CsRb₂AlS₃ (C2/m) by r2SCAN+rVV10 → effective mass mn* for electrons 8° away from [101] 0.33 m_0, electron effective mass along b 0.36 m_0, effective mass mn* for electrons 4° away from [10−1] 0.40 m_0
Na₃Dy₂BiTe₆ (C2/m) by r2SCAN+rVV10 → electron effective mass along a direction 16° from the reciprocal axis c* 0.63 m_0, conduction-band effective mass at 16° from the a axis 0.87 m_0, electron effective mass along b 0.90 m_0